Formula, Symmetry, Functional, Calculated E_g (direct) [eV]
K2AgNbS4, Fddd, HSE06 hybrid DFT, 3.06